Cu diffusion in bulk Ir by RPBE (remark: the same calculation in r2SCAN missed its lab check) → migration barrier of the pair of substitutional Cu and a vacancy on Ir sites 2.24 eV